Compound; Symmetry; Method; Result
ordered W0.75Mo0.25SeS; P-6m2, no. 187; r2SCAN+rVV10; "number of electrons in occupied 3p states per S atom 4.3; normalized first moment of the occupied S 3p projected density of states about the VBM -4.34 eV"
Sn5CaBr12; C2/m, no. 12; r2SCAN+rVV10; "number of electrons in occupied 5s states per Sn atom 2.0; normalized first moment of the occupied Sn 5s projected density of states about the VBM -4.92 eV; number of electrons in occupied 5p states per Sn atom 1.4; number of electrons in occupied 4p states per Br atom 5.4; normalized first moment of the occupied Br 4p projected density of states about the VBM -2.35 eV"